DFT results

CHCCHCHO/Rh(100); rev-vdW-DF2 (remark: this method missed its lab check); ΔE$_{form}$ with CH$_{4}$, H$_{2}$O and H$_{2}$ gases as the energy reference 3.47 eV
Ir(CH2CHCHCH2)Cp adsorbed on Ir(211) precovered with 7.7 CO per nm², surface cell area 1.82 nm²; optB88-vdW//rev-vdW-DF2 (remark: the same calculation in rev-vdW-DF2 missed its lab check on clean surfaces); formation energy (against Ir(CH2CHCHCH2)Cp(g)) -2.95 eV; shift in adsorption energy vs. the clean surface (positive if weaker) 1.34 eV